the gas-phase protolysis WO(NH2)2F2 + NH3 → WO(NH2)3F + HF / PW6B95-D3(BJ)//ωB97X-D3(BJ) (remark: the same calculation in ωB97M-V missed its lab check on activation energies; the saddle lies below the separated products) / activation enthalpy at 298 K relative to the separated reactants on the singlet surface: 37.0 kJ/mol
protolytic cleavage of a ligand from HfCl4 by (CH3)3CNH2 yielding Hf((CH3)3CNH)Cl3 and HCl in the gas phase / PBE0-D3(BJ)//ωB97X-D3(BJ) (remark: the same calculation in ωB97M-V missed its lab check on activation energies; the saddle lies below the separated products) / activation enthalpy at 298 K relative to the separated reactants on the singlet surface: 48.9 kJ/mol
gas-phase reaction Ir(OH)3F3 + H2O → Ir(OH)4F2 + HF / r2SCAN-D4//ωB97X-D3(BJ) (remark: the same calculation in ωB97M-V missed its lab check on activation energies; strong spin-orbit coupling is left out) / ΔH‡(298 K) from separated reactants on the quartet surface: 157.2 kJ/mol
gas-phase reaction BBr2I + HI → BBrI2 + HBr / r2SCAN-D4//ωB97X-D3(BJ) (remark: the same calculation in ωB97M-V missed its lab check on activation energies) / activation enthalpy at 298 K relative to the separated reactants on the singlet surface: 73.4 kJ/mol
vapor-phase conversion of BBr3 and SiH2Cl2 into BHBr2 and SiHBrCl2 by exchange of ligands / PW6B95-D3(BJ)//ωB97X-D3(BJ) (remark: not checked against measurements) / activation enthalpy at 298 K relative to the separated reactants on the singlet surface: 72.5 kJ/mol
gas-phase reaction MoI4 + HCOOH → Mo(HCOO)I3 + HI / r2SCAN-D4//ωB97X-D3(BJ) (remark: the same calculation in ωB97M-V missed its lab check on activation energies) / activation enthalpy ΔH‡ at 298 K for the triplet pathway from isolated reactants: 36.1 kJ/mol
the gas-phase ligand exchange ReF6 + SiH2I2 → ReF5I + SiH2FI / PBE0-D3(BJ)//ωB97X-D3(BJ) (remark: not checked against measurements; strong spin-orbit coupling is left out) / doublet TS enthalpy relative to isolated reactants (T = 298 K): 97.6 kJ/mol
gas-phase abstraction reaction of SnCl2 with SiCl3 to give SnCl and SiCl4 / PBE0-D3(BJ)//ωB97X-D3(BJ) (remark: the same calculation in ωB97M-V missed its lab check on activation energies) / doublet TS enthalpy relative to isolated reactants (T = 298 K): -37.5 kJ/mol
gas-phase oxygen transfer Rh(hfac)(CO) + N2O → RhO(hfac)(CO) + N2, hfac: hexafluoroacetylacetonate / r2SCAN-D4//ωB97X-D3(BJ) (remark: the same calculation in ωB97M-V missed its lab check on activation energies; a far lower saddle may exist) / activation enthalpy at 298 K relative to the separated reactants on the singlet surface: 23.3 kJ/mol
vapor-phase conversion of AlH(CH3)2 and SiCl(CH3)3 into AlH(CH3)Cl and Si(CH3)4 by exchange of ligands / PW6B95-D3(BJ)//ωB97X-D3(BJ) (remark: not checked against measurements) / activation enthalpy at 298 K relative to the separated reactants on the singlet surface: 72.8 kJ/mol
gas-phase reaction TiBr3I + HI → TiBr2I2 + HBr / PBE0-D3(BJ)//ωB97X-D3(BJ) (remark: the same calculation in ωB97M-V missed its lab check on activation energies) / activation enthalpy at 298 K relative to the separated reactants on the singlet surface: 46.3 kJ/mol
gas-phase reaction of IrCl(CO)3 with SiH2Cl2 giving the oxidative-addition product IrH(SiHCl2)Cl(CO)3 / PW6B95-D3(BJ)//ωB97X-D3(BJ) (remark: the same calculation in ωB97M-V missed its lab check on activation energies) / activation enthalpy at 298 K relative to the separated reactants on the singlet surface: 20.1 kJ/mol
gas-phase reaction MoClF5 + HCl → MoCl2F4 + HF / r2SCAN-D4//ωB97X-D3(BJ) (remark: the same calculation in ωB97M-V missed its lab check on activation energies) / activation enthalpy at 298 K relative to the separated reactants on the singlet surface: 77.0 kJ/mol
the gas-phase protolysis SiH2I2 + PH3 → PH2SiHI2 + H2 / CCSD(T)//ωB97X-D3(BJ) (remark: the same calculation in ωB97M-V missed its lab check on activation energies; its basis overbinds saddles with such heavy atoms, so the barrier is probably too low) / activation enthalpy at 298 K relative to the separated reactants on the singlet surface: 229.1 kJ/mol
gas-phase protolysis Pt(CH3)2CpF + HF → Pt(CH3)CpF2 + CH4 / PBE0-D3(BJ)//ωB97X-D3(BJ) (remark: the same calculation in ωB97M-V missed its lab check on activation energies; part of the path wasn't followed, so the barrier may be higher) / activation enthalpy at 298 K relative to the separated reactants on the singlet surface: 140.9 kJ/mol
gas-phase protolysis MoH2Cp2 + CH3CH(CH3)OH → MoH(CH3CH(CH3)O)Cp2 + H2 / PBE0-D3(BJ)//ωB97X-D3(BJ) (remark: the same calculation in ωB97M-V missed its lab check on activation energies) / activation enthalpy at 298 K relative to the separated reactants on the singlet surface: 220.1 kJ/mol
vapor-phase conversion of TaH3Cl2 and SiH4 into TaH4Cl and SiH3Cl by exchange of ligands / CCSD(T)//ωB97X-D3(BJ) (remark: not checked against measurements; the saddle lies below the separated products; its basis overbinds saddles with such heavy atoms, so the barrier is probably too low) / activation enthalpy at 298 K relative to the separated reactants on the singlet surface: 79.7 kJ/mol
gas-phase reaction SiF4 + CH3C(O)OH → SiF3OC(CH3)(O) + HF / ωB97M-V//ωB97X-D3(BJ) (remark: this method missed its lab check on activation energies; the saddle lies below the separated products; part of the path wasn't followed, so the barrier may be higher) / activation enthalpy at 298 K relative to the separated reactants on the singlet surface: 33.0 kJ/mol
the gas-phase protolysis IrCl(CO)3 + H2O2 → Ir(OOH)(CO)3 + HCl / ωB97M-V//ωB97X-D3(BJ) (remark: this method missed its lab check on activation energies; the saddle lies below the separated products) / activation enthalpy at 298 K relative to the separated reactants on the singlet surface: 53.6 kJ/mol
gas-phase reaction SiHI2N(CH3)2 + HI → SiI3N(CH3)2 + H2 / CCSD(T)//ωB97X-D3(BJ) (remark: the same calculation in ωB97M-V missed its lab check on activation energies; its basis overbinds saddles with such heavy atoms, so the barrier is probably too low) / activation enthalpy at 298 K relative to the separated reactants on the singlet surface: 146.7 kJ/mol
vapor-phase conversion of GaH2(C2H5) and SiH4 into GaH3 and SiH3CH2CH3 by exchange of ligands / PW6B95-D3(BJ)//ωB97X-D3(BJ) (remark: not checked against measurements) / activation enthalpy at 298 K relative to the separated reactants on the singlet surface: 102.8 kJ/mol
gas-phase protolysis MoHCp(CO)3 + N2H4 → Mo(NH2NH)Cp(CO)3 + H2 / r2SCAN-D4//ωB97X-D3(BJ) (remark: the same calculation in ωB97M-V missed its lab check on activation energies; part of the path wasn't followed, so the barrier may be higher) / activation enthalpy at 298 K relative to the separated reactants on the singlet surface: 213.4 kJ/mol
gas-phase reaction TaHBr4 + H2 → TaH2Br3 + HBr / PBE0-D3(BJ)//ωB97X-D3(BJ) (remark: the same calculation in ωB97M-V missed its lab check on activation energies; the saddle lies below the separated products) / activation enthalpy at 298 K relative to the separated reactants on the singlet surface: 125.3 kJ/mol
gas-phase reaction Ti(OH)Br3 + H2O → Ti(OH)2Br2 + HBr / PBE0-D3(BJ)//ωB97X-D3(BJ) (remark: the same calculation in ωB97M-V missed its lab check on activation energies) / activation enthalpy at 298 K relative to the separated reactants on the singlet surface: 28.7 kJ/mol
addition reaction OsO4 + SiH2Cl2 → OsO3(SiH2ClO)Cl in the gas phase / ωB97M-V//ωB97X-D3(BJ) (remark: not checked against measurements) / activation enthalpy at 298 K relative to the separated reactants on the singlet surface: 107.6 kJ/mol
the gas-phase protolysis Ir(EtCp)(CO)2 + CH3OH → Ir(CH3O)(CO)2 + EtCpH, EtCpH: 1-ethylcyclopentadiene / PBE0-D3(BJ)//ωB97X-D3(BJ) (remark: the same calculation in ωB97M-V missed its lab check on activation energies; the saddle lies below the separated products; part of the path wasn't followed, so the barrier may be higher) / activation enthalpy at 298 K relative to the separated reactants on the singlet surface: 83.5 kJ/mol
gas-phase reaction SiF4 + HN(CH3)2 → SiF3N(CH3)2 + HF / ωB97M-V//ωB97X-D3(BJ) (remark: this method missed its lab check on activation energies) / activation enthalpy at 298 K relative to the separated reactants on the singlet surface: 80.2 kJ/mol
gas-phase abstraction Ni(EtCp)2 + F → Ni(cyclo[C(CHCH3)CHCHCHCH])(EtCp) + HF / ωB97M-V//ωB97X-D3(BJ) (remark: this method missed its lab check on activation energies) / doublet TS enthalpy relative to isolated reactants (T = 298 K): -159.6 kJ/mol
vapor-phase conversion of Mo(CH2CHCH2)4 and SiH2Cl2 into Mo(CH2CHCH2)3Cl and SiH2ClCH2CHCH2 by exchange of ligands / ωB97M-V//ωB97X-D3(BJ) (remark: not checked against measurements; part of the path wasn't followed, so the barrier may be higher) / activation enthalpy at 298 K relative to the separated reactants on the singlet surface: 112.7 kJ/mol
gas-phase insertion pathway from YCl3 + SiF2 to Y(SiClF2)Cl2 / CCSD(T)//ωB97X-D3(BJ) (remark: the same calculation in ωB97M-V missed its lab check on activation energies; its basis overbinds saddles with such heavy atoms, so the barrier is probably too low) / activation enthalpy at 298 K relative to the separated reactants on the singlet surface: -20.3 kJ/mol
gas-phase reaction of IrCl3 with N2H4 giving the oxidative-addition product Ir(NH2)2Cl3 / ωB97M-V//ωB97X-D3(BJ) (remark: this method missed its lab check on activation energies; strong spin-orbit coupling is left out) / activation enthalpy ΔH‡ at 298 K for the triplet pathway from isolated reactants: -35.8 kJ/mol
vapor-phase conversion of Al(CH3)2Cl and SiH2I2 into Al(CH3)ClI and SiH2ICH3 by exchange of ligands / r2SCAN-D4//ωB97X-D3(BJ) (remark: not checked against measurements) / activation enthalpy at 298 K relative to the separated reactants on the singlet surface: 74.8 kJ/mol